- In8Se7S in P3m1, neutral vacancy on the In sublattice (VIn) (site 2 of 8), 48-atom cell: rVV10 (remark: doubtful) net spin magnetisation per cell 0.333 μ_B, largest local magnetic moment (spin contribution) 0.024 μ_B
- NiAs-type MgTe, Fe-on-Mg substitution (FeMg), 1 in 36: SCAN+rVV10 net spin magnetisation per cell 4 μ_B, largest local magnetic moment (spin contribution) 3.420 μ_B
- Mn4AlSnC2 in P-6m2, neutral Al vacancy, 32-atom cell: GGA-PBEsol (remark: not the ground state; doubtful) net spin magnetisation per cell 29.12 μ_B
- BaCaPb in Pnma, Bi-on-Pb substitution (BiPb), 1 in 8: vdW-DF-cx (remark: doubtful) net spin magnetisation per cell 0.006 μ_B, largest local magnetic moment (spin contribution) 0.001 μ_B
- Cs2Ba3Cu2Sb2S10 in P-1, Sn-on-Sb substitution (SnSb), 1 in 4: r²SCAN net spin magnetisation per cell 1 μ_B, largest local magnetic moment (spin contribution) 0.149 μ_B
- Sr2MnPt7P3 in F222, S-on-P substitution (SP) (4-fold site), 1 in 6: HSE06 net spin magnetisation per cell 10.55 μ_B, largest local magnetic moment (spin contribution) 4.505 μ_B
- YLuTa2O8 in C2, F substituting for O (site 4 of 4), 6.25% F: GGA-PBEsol net spin magnetisation per cell 1 μ_B, largest local magnetic moment (spin contribution) 0.403 μ_B
- K3BP2 in C2/c, Se-on-P substitution (SeP), 1 in 8: GGA-PBEsol net spin magnetisation per cell 1 μ_B, largest local magnetic moment (spin contribution) 0.180 μ_B
- beta-Y2Si2O7, B-on-Si substitution (BSi), 1 in 6: TM net spin magnetisation per cell 1 μ_B, largest local magnetic moment (spin contribution) 0.577 μ_B
- InGa4NAs4 in R3m, neutral N vacancy, 40-atom cell: GGA-PBEsol (remark: doubtful) net spin magnetisation per cell 0.222 μ_B, largest local magnetic moment (spin contribution) 0.007 μ_B
- GaAl5As3Sb3 in Pm, neutral vacancy on the As sublattice (VAs) (site 2 of 3), 24-atom cell: r²SCAN (remark: doubtful) net spin magnetisation per cell 0.929 μ_B
- 2H-CuAlO2 in P63/mmc, Pb-on-Al substitution (PbAl), 12.5% Pb: GGA-PBEsol (remark: doubtful) net spin magnetisation per cell 0.123 μ_B, largest local magnetic moment (spin contribution) 0.016 μ_B
- KGeVCl6 in P312, neutral native K interstitial (K(i)), 27-atom cell: r²SCAN net spin magnetisation per cell 7 μ_B, largest local magnetic moment (spin contribution) 2.141 μ_B
- In2BAs3 in P3m1, Fe-on-In substitution (FeIn) (site 4 of 4), 1 in 16: PBEsol+SOC (remark: doubtful: the moment doesn't fit the electron count, so bands are partly filled on this k-mesh) net spin magnetisation per cell 3.217 μ_B, largest local magnetic moment (spin contribution) 2.591 μ_B, maximum absolute site-resolved orbital moment m_orb 0.087 μ_B
- Na2MgZrSe4 in P2/m, neutral native Mg interstitial (Mg(i)), 32-atom cell: GGA-PBEsol (remark: doubtful) net spin magnetisation per cell 0.495 μ_B, largest local magnetic moment (spin contribution) 0.100 μ_B
- NiPtF6 in R-3, neutral vacancy on the Ni sublattice (VNi), 32-atom cell: BLYP net spin magnetisation per cell 8 μ_B, largest local magnetic moment (spin contribution) 1.669 μ_B
- As2Te3, Cl-on-Te substitution (ClTe) (3-fold site) in a sheet, 16.7% Cl: LDA (remark: doubtful) net spin magnetisation per cell 0.494 μ_B, largest local magnetic moment (spin contribution) 0.075 μ_B
- Hf3ZrS7Se in Pm, neutral vacancy on the S sublattice (VS) (site 4 of 7), 24-atom cell: LDA (remark: doubtful) net spin magnetisation per cell 0.379 μ_B, largest local magnetic moment (spin contribution) 0.030 μ_B
- MgCdSTe in Pmm2, Sb-on-Te substitution (SbTe), 1 in 8: r²SCAN net spin magnetisation per cell 1 μ_B, largest local magnetic moment (spin contribution) 0.299 μ_B
- CaTlTeI in R3m, neutral vacancy on the Ca sublattice (VCa), 28-atom cell: rVV10 (remark: doubtful: the moment doesn't fit the electron count, so bands are partly filled on this k-mesh) net spin magnetisation per cell 0.989 μ_B, largest local magnetic moment (spin contribution) 0.148 μ_B
- ZrV2O7 in Pa-3, In substituting for Zr, 1 in 4: GGA-PBEsol net spin magnetisation per cell 1 μ_B, largest local magnetic moment (spin contribution) 0.054 μ_B
- Cd3Hg2ZnSe6 in Pm, Sb-on-Se substitution (SbSe) (site 5 of 6), 1 in 12: PBEsol+D3 (remark: doubtful: the moment doesn't fit the electron count, so bands are partly filled on this k-mesh) net spin magnetisation per cell 0.579 μ_B, largest local magnetic moment (spin contribution) 0.223 μ_B
- Ru2Co in P-3m1, Pd-on-Ru substitution (PdRu), 1 in 18: r²SCAN+rVV10 (remark: doubtful) net spin magnetisation per cell 20.68 μ_B
- InAl5AsSb5 in P3m1, Cd-on-Al substitution (CdAl) (site 1 of 5), 1 in 20: AM05 (remark: doubtful) net spin magnetisation per cell 0.000 μ_B, largest local magnetic moment (spin contribution) 0.000 μ_B